r2SCAN+SOC run on ordered Si₀.₅Ge₀.₅ (space group P6₃/mmc) (remark: doubtful: it includes the strain energy of another functional's geometry) finished: total-energy difference E − E_P21 = 457.1 meV/atom
PBEsol run on ordered Hf₀.₅Zr₀.₅O₂ (space group I4₁/a) finished: total-energy difference E − E_P21 = 34.60 meV/atom